[BLYP] Al1 Co2 Ge1 (Fm3̄m), Ga dopant on an Al site, 1-in-8 replacement (remark: doubtful: it includes the strain energy of another functional's geometry): energy of substitution = 1.10 eV
[vdW-DF-C09] Ge2 N2 O1 (Cmc2₁), Re dopant on a Ge site, Re doping level: 25% (remark: doubtful): theoretical largest gap near E_F = 1.627 eV
[r2SCAN+D3(BJ)-ATM] γ-Y₂Si₂O₇, Sb dopant on a Si site, 1-in-8 replacement: energy of substitution = 6.81 eV
[DFT-PBEsol] BeCd2O3 (Cmc21): polycrystalline transverse sound velocity = 2.474 km s⁻¹, elastic Debye temperature θ_D = 362.7 K